First-principles data

H/Si(001)-(2×1), reaction GeH2(g) + H* → GeH3* (insertion in a surface bond) at a surface Si atom, 2.36 nm² cell; r2SCAN+rVV10; d(Ge–Si) at the TS (bond formed): 2.63 Å; d(Ge–H) at the TS (bond formed): 1.55 Å; R(Si-H) in the transition-state geometry, bond broken: 2.42 Å; lower-bound estimate of the transition structure's imaginary frequency: 441 1/cm